Computed values

Within PBEsol, C interstitial migration in C54 TiSi₂ (path: the lowest for long-range travel along one line) (remark: a rival form or path lies close; not checked against measurements) is found to have a migration barrier at a hydrostatic volumetric strain of -1.5% of 1.107 eV, a migration barrier at a hydrostatic volumetric strain of +1.5% of 0.940 eV, a hopping barrier for (001) biaxial strain of +2% of 0.572 eV, a migration barrier Em, uniaxially stressed along [100] to -1% strain of 1.106 eV and a migration barrier Em, uniaxially stressed along [100] to +1% strain of 0.943 eV.

Within r2SCAN, Cu interstitial migration in monoclinic HfZrO₄ in No. 7 (an ordered alloy, path: the lowest for long-range travel along one line, charge +1) (remark: a rival form or path lies close; not checked against measurements) is found to have a migration barrier at a hydrostatic volumetric strain of -1.5% of 1.194 eV, a migration barrier at a hydrostatic volumetric strain of +1.5% of 1.061 eV, a hopping barrier for (001) biaxial strain of -2% of 1.286 eV, a hopping barrier for (001) biaxial strain of +2% of 0.949 eV, a migration barrier Em, uniaxially stressed along [100] to -1% strain of 1.192 eV and a migration barrier Em, uniaxially stressed along [100] to +1% strain of 1.065 eV.

Co interstitial migration in corundum (Al₂O₃) (path: the lowest for long-range travel within one plane, charge +1) was studied in r2SCAN (remark: the supercell may bias an open shell's anisotropy; not checked against measurements), where its migration barrier at a hydrostatic volumetric strain of -1.5% equals 3.143 eV, its migration barrier at a hydrostatic volumetric strain of +1.5% equals 2.862 eV, its hopping barrier for (001) biaxial strain of -2% equals 3.129 eV, its hopping barrier for (001) biaxial strain of +2% equals 2.835 eV, its activation energy for migration in the most favorable orientation, uniaxially stressed along [100] to -1% strain equals 2.991 eV and its activation energy for migration in the most favorable orientation, uniaxially stressed along [100] to +1% strain equals 2.917 eV.

Within PBEsol, Cu migration by the vacancy mechanism in hcp Ru in P63/mmc (path: the lowest for long-range travel, on Ru's site, paired with a vacancy of Ru) (remark: this method missed its lab check) is found to have a migration barrier at a hydrostatic volumetric strain of -1.5% of 2.167 eV, a migration barrier at a hydrostatic volumetric strain of +1.5% of 2.064 eV, a hopping barrier for (001) biaxial strain of -2% of 2.170 eV, a hopping barrier for (001) biaxial strain of +2% of 1.983 eV, an activation energy for migration in the most favorable orientation, uniaxially stressed along [100] to -1% strain of 2.090 eV and an activation energy for migration in the most favorable orientation, uniaxially stressed along [100] to +1% strain of 2.087 eV.

Within r2SCAN, C migration by the interstitial mechanism in rutile GeO2 in P42/mnm (path: the lowest for long-range travel along one line, charge +4) (remark: not checked against measurements) is found to have a migration barrier at a hydrostatic volumetric strain of -1.5% of 1.294 eV, a migration barrier at a hydrostatic volumetric strain of +1.5% of 1.276 eV, a hopping barrier for (001) biaxial strain of -2% of 0.972 eV, a hopping barrier for (001) biaxial strain of +2% of 1.585 eV, an activation energy for migration in the most favorable orientation, uniaxially stressed along [100] to -1% strain of 1.291 eV and an activation energy for migration in the most favorable orientation, uniaxially stressed along [100] to +1% strain of 1.369 eV.

Within r2SCAN, Au interstitial migration in diamond (C) (path: the lowest for long-range travel, charge -1) (remark: this method missed its lab check) is found to have a migration barrier at a hydrostatic volumetric strain of -1.5% of 7.652 eV, a migration barrier at a hydrostatic volumetric strain of +1.5% of 7.544 eV, an Em at -2% biaxial (001) in-plane strain, most favourable orientation of 7.572 eV, an Em at +2% biaxial (001) in-plane strain, most favourable orientation of 7.340 eV, an activation energy for migration in the most favorable orientation, uniaxially stressed along [110] to -1% strain of 7.395 eV and an activation energy for migration in the most favorable orientation, uniaxially stressed along [110] to +1% strain of 7.340 eV.

Ge interstitial migration in anatase (TiO₂) (path: the lowest for long-range travel, charge +4) was studied in r2SCAN (remark: not checked against measurements), where its migration barrier at a hydrostatic volumetric strain of -1.5% equals 1.320 eV, its migration barrier at a hydrostatic volumetric strain of +1.5% equals 1.362 eV, its hopping barrier for (001) biaxial strain of -2% equals 1.352 eV, its hopping barrier for (001) biaxial strain of +2% equals 1.338 eV, its activation energy for migration in the most favorable orientation, uniaxially stressed along [100] to -1% strain equals 1.321 eV and its activation energy for migration in the most favorable orientation, uniaxially stressed along [100] to +1% strain equals 1.320 eV.

Within r2SCAN, Na migration by the interstitial mechanism in α-quartz SiO2 in P3221 (path: the lowest for long-range travel along one line, charge +1) (remark: not checked against measurements) is found to have a migration barrier at a hydrostatic volumetric strain of -1.5% of 0.074 eV, a migration barrier at a hydrostatic volumetric strain of +1.5% of 0.067 eV, a hopping barrier for (001) biaxial strain of -2% of 0.081 eV, a hopping barrier for (001) biaxial strain of +2% of 0.063 eV, an activation energy for migration in the most favorable orientation, uniaxially stressed along [100] to -1% strain of 0.101 eV and an activation energy for migration in the most favorable orientation, uniaxially stressed along [100] to +1% strain of 0.059 eV.

Within r2SCAN, H migration by the interstitial mechanism in HfSiO4 in I41/amd (path: the lowest for long-range travel, charge -1) (remark: not checked against measurements) is found to have a migration barrier at a hydrostatic volumetric strain of -1.5% of 0.419 eV, a migration barrier at a hydrostatic volumetric strain of +1.5% of 0.454 eV, a hopping barrier for (001) biaxial strain of -2% of 0.434 eV, a hopping barrier for (001) biaxial strain of +2% of 0.405 eV, an activation energy for migration in the most favorable orientation, uniaxially stressed along [100] to -1% strain of 0.464 eV and an activation energy for migration in the most favorable orientation, uniaxially stressed along [100] to +1% strain of 0.456 eV.

N migration by the vacancy mechanism in CuAu-I ordered InGaAs2 in P-4m2 (an ordered alloy, path: the lowest for long-range travel along one line, on As's site, paired with a vacancy of As, charge +1) was studied in r2SCAN (remark: a rival form or path lies close; not checked against measurements), where its migration barrier at a hydrostatic volumetric strain of -1.5% equals 2.520 eV, its migration barrier at a hydrostatic volumetric strain of +1.5% equals 2.410 eV, its hopping barrier for (001) biaxial strain of -2% equals 2.319 eV, its hopping barrier for (001) biaxial strain of +2% equals 2.593 eV, its migration energy at -1% strain under uniaxial stress along [100] of the tetragonal cell, most favorable orientation equals 2.412 eV and its migration energy at +1% strain under uniaxial stress along [100] of the tetragonal cell, most favorable orientation equals 2.478 eV.

Within r2SCAN, W interstitial migration in monoclinic HfO₂ (path: the lowest for long-range travel along one line, charge +2) (remark: a change of spin could lower the barrier; a rival form or path lies close; a doubtful electronic state; not checked against measurements) is found to have a migration barrier at a hydrostatic volumetric strain of -1.5% of 2.988 eV, a migration barrier at a hydrostatic volumetric strain of +1.5% of 2.831 eV, a hopping barrier for (001) biaxial strain of -2% of 3.310 eV, a hopping barrier for (001) biaxial strain of +2% of 2.518 eV, a migration barrier Em, uniaxially stressed along [100] to -1% strain of 2.913 eV and a migration barrier Em, uniaxially stressed along [100] to +1% strain of 2.909 eV.

Within r2SCAN, Ge interstitial migration in monoclinic ZrO₂ (path: the lowest for long-range travel within one plane, charge +4) (remark: a rival form or path lies close; not checked against measurements) is found to have a migration barrier at a hydrostatic volumetric strain of -1.5% of 2.544 eV, a migration barrier at a hydrostatic volumetric strain of +1.5% of 2.655 eV, a hopping barrier for (001) biaxial strain of -2% of 2.796 eV, a hopping barrier for (001) biaxial strain of +2% of 2.384 eV, a migration barrier Em, uniaxially stressed along [100] to -1% strain of 2.493 eV and a migration barrier Em, uniaxially stressed along [100] to +1% strain of 2.714 eV.

Within r2SCAN, Na interstitial migration in 3C-SiC (path: the lowest for long-range travel, charge +1) (remark: not checked against measurements) is found to have a migration barrier at a hydrostatic volumetric strain of -1.5% of 1.968 eV, a migration barrier at a hydrostatic volumetric strain of +1.5% of 1.927 eV, an Em at -2% biaxial (001) in-plane strain, most favourable orientation of 1.973 eV, an Em at +2% biaxial (001) in-plane strain, most favourable orientation of 1.900 eV, an activation energy for migration in the most favorable orientation, uniaxially stressed along [110] to -1% strain of 1.877 eV and an activation energy for migration in the most favorable orientation, uniaxially stressed along [110] to +1% strain of 1.861 eV.

Within r2SCAN, In migration by the interstitial mechanism in β-Si3N4 in P63/m (path: the lowest for long-range travel along one line, charge +1) (remark: not checked against measurements) is found to have a migration barrier at a hydrostatic volumetric strain of -1.5% of 0.047 eV, a migration barrier at a hydrostatic volumetric strain of +1.5% of 0.047 eV, a hopping barrier for (001) biaxial strain of -2% of 0.058 eV, a hopping barrier for (001) biaxial strain of +2% of 0.037 eV, a migration barrier Em, uniaxially stressed along [100] to -1% strain of 0.049 eV and a migration barrier Em, uniaxially stressed along [100] to +1% strain of 0.045 eV.

Within r2SCAN, O interstitial migration in AlAs (path: the lowest for long-range travel, charge -2) (remark: a rival form or path lies close; not checked against measurements) is found to have a migration barrier at a hydrostatic volumetric strain of -1.5% of 2.453 eV, a migration barrier at a hydrostatic volumetric strain of +1.5% of 2.511 eV, an Em at -2% biaxial (001) in-plane strain, most favourable orientation of 2.369 eV, an Em at +2% biaxial (001) in-plane strain, most favourable orientation of 2.481 eV, an activation energy for migration in the most favorable orientation, uniaxially stressed along [110] to -1% strain of 2.408 eV and an activation energy for migration in the most favorable orientation, uniaxially stressed along [110] to +1% strain of 2.417 eV.

H interstitial migration in cubic Cu₂O in No. 224 (path: the lowest for long-range travel, charge +1) was studied in r2SCAN (remark: not checked against measurements), where its migration barrier at a hydrostatic volumetric strain of -1.5% equals 0.291 eV, its migration barrier at a hydrostatic volumetric strain of +1.5% equals 0.257 eV, its Em at -2% biaxial (001) in-plane strain, most favourable orientation equals 0.321 eV, its Em at +2% biaxial (001) in-plane strain, most favourable orientation equals 0.266 eV, its activation energy for migration in the most favorable orientation, uniaxially stressed along [110] to -1% strain equals 0.275 eV and its activation energy for migration in the most favorable orientation, uniaxially stressed along [110] to +1% strain equals 0.271 eV.

O interstitial migration in Nb (path: the lowest for long-range travel) was studied in PBEsol (remark: this method makes the host too soft in shear; an unconfirmed saddle; this method missed its lab check), where its migration barrier at a hydrostatic volumetric strain of -1.5% equals 1.124 eV, its migration barrier at a hydrostatic volumetric strain of +1.5% equals 1.029 eV, its Em at -2% biaxial (110) in-plane strain, most favourable orientation equals 1.118 eV, its Em at +2% biaxial (110) in-plane strain, most favourable orientation equals 1.144 eV, its activation energy for migration in the most favorable orientation, uniaxially stressed along [100] to -1% strain equals 1.090 eV and its activation energy for migration in the most favorable orientation, uniaxially stressed along [100] to +1% strain equals 1.129 eV.

Within r2SCAN, In migration by the vacancy mechanism in diamond cubic Si in Fd-3m (path: the lowest for long-range travel, on Si's site, paired with a vacancy of Si, charge 0) (remark: this method missed its lab check) is found to have a migration barrier at a hydrostatic volumetric strain of -1.5% of 2.306 eV, a migration barrier at a hydrostatic volumetric strain of +1.5% of 2.298 eV, an Em at -2% biaxial (001) in-plane strain, most favourable orientation of 2.271 eV, an Em at +2% biaxial (001) in-plane strain, most favourable orientation of 2.275 eV, an activation energy for migration in the most favorable orientation, uniaxially stressed along [110] to -1% strain of 2.279 eV and an activation energy for migration in the most favorable orientation, uniaxially stressed along [110] to +1% strain of 2.294 eV.

Within r2SCAN, the Cl–vacancy pair moving on the F sublattice in fluorite CaF₂ (path: the lowest for long-range travel, charge +1) (remark: not checked against measurements) is found to have a migration barrier at a hydrostatic volumetric strain of -1.5% of 0.538 eV, a migration barrier at a hydrostatic volumetric strain of +1.5% of 0.473 eV, an Em at -2% biaxial (001) in-plane strain, most favourable orientation of 0.543 eV, an Em at +2% biaxial (001) in-plane strain, most favourable orientation of 0.483 eV, an activation energy for migration in the most favorable orientation, uniaxially stressed along [110] to -1% strain of 0.516 eV and an activation energy for migration in the most favorable orientation, uniaxially stressed along [110] to +1% strain of 0.512 eV.

Within r2SCAN, the W–vacancy pair moving on the Sn sublattice in rutile SnO₂ in No. 136 (path: the lowest for long-range travel along one line, charge -2) (remark: not checked against measurements) is found to have a migration barrier at a hydrostatic volumetric strain of -1.5% of 4.005 eV, a migration barrier at a hydrostatic volumetric strain of +1.5% of 3.953 eV, a hopping barrier for (001) biaxial strain of -2% of 4.008 eV, a hopping barrier for (001) biaxial strain of +2% of 3.770 eV, an activation energy for migration in the most favorable orientation, uniaxially stressed along [100] to -1% strain of 3.890 eV and an activation energy for migration in the most favorable orientation, uniaxially stressed along [100] to +1% strain of 3.871 eV.

Within r2SCAN, P interstitial migration in AlN (path: the lowest for long-range travel, charge -1) (remark: not checked against measurements) is found to have a migration barrier at a hydrostatic volumetric strain of -1.5% of 1.460 eV, a migration barrier at a hydrostatic volumetric strain of +1.5% of 1.439 eV, a hopping barrier for (001) biaxial strain of -2% of 1.561 eV, a hopping barrier for (001) biaxial strain of +2% of 1.301 eV, an activation energy for migration in the most favorable orientation, uniaxially stressed along [100] to -1% strain of 1.375 eV and an activation energy for migration in the most favorable orientation, uniaxially stressed along [100] to +1% strain of 1.389 eV.

He interstitial migration in W (path: the lowest for long-range travel) was studied in PBEsol (remark: this method missed its lab check), where its migration barrier at a hydrostatic volumetric strain of -1.5% equals 0.085 eV, its migration barrier at a hydrostatic volumetric strain of +1.5% equals 0.069 eV, its Em at -2% biaxial (110) in-plane strain, most favourable orientation equals 0.059 eV, its Em at +2% biaxial (110) in-plane strain, most favourable orientation equals 0.022 eV, its activation energy for migration in the most favorable orientation, uniaxially stressed along [100] to -1% strain equals 0.077 eV and its activation energy for migration in the most favorable orientation, uniaxially stressed along [100] to +1% strain equals 0.064 eV.

Within r2SCAN, the F–vacancy pair moving on the O sublattice in bixbyite In₂O₃ (path: the lowest for long-range travel, charge +3) (remark: the pair may not be bound; a rival form or path lies close; not checked against measurements) is found to have a migration barrier at a hydrostatic volumetric strain of -1.5% of 1.153 eV, a migration barrier at a hydrostatic volumetric strain of +1.5% of 1.055 eV, an Em at -2% biaxial (001) in-plane strain, most favourable orientation of 1.113 eV, an Em at +2% biaxial (001) in-plane strain, most favourable orientation of 0.975 eV, an activation energy for migration in the most favorable orientation, uniaxially stressed along [110] to -1% strain of 1.099 eV and an activation energy for migration in the most favorable orientation, uniaxially stressed along [110] to +1% strain of 1.079 eV.

Within RPBE, the Sn–vacancy pair moving on the Co sublattice in hcp Co (path: the lowest for long-range travel) (remark: a rival form or path lies close; this method missed its lab check) is found to have a migration barrier at a hydrostatic volumetric strain of -1.5% of 1.159 eV, a migration barrier at a hydrostatic volumetric strain of +1.5% of 1.078 eV, a hopping barrier for (001) biaxial strain of -2% of 1.246 eV, a hopping barrier for (001) biaxial strain of +2% of 0.978 eV, an activation energy for migration in the most favorable orientation, uniaxially stressed along [100] to -1% strain of 1.122 eV and an activation energy for migration in the most favorable orientation, uniaxially stressed along [100] to +1% strain of 1.089 eV.